[RPBE] Sn-for-Ru substitution at the Σ5 (310)[001] symmetric tilt grain boundary in RuAl of CsCl type, one solute atom per 0.84 nm² (remark: not checked against measurements): Rice-Wang ΔW_sep per solute, most favorable free-surface site on either side of the fracture (< 0 embrittling) = -2.42 eV
[transition-state theory on r2SCAN+rVV10 with RPBE's prefactor] Mo monomer on Co(0001) with a quarter of the first-layer atoms replaced by Ga (remark: not checked against measurements; the added element's arrangement is assumed; the prefactor is assumed, and may be tenfold off): exchange rate per path with a surface atom at 25 °C = 1.9e-06 s⁻¹, exchange rate per path with a surface atom at 100 °C = 0.010 s⁻¹, exchange rate per path with a surface atom at 250 °C = 180 s⁻¹, exchange rate per path with a surface atom at 400 °C = 41000 s⁻¹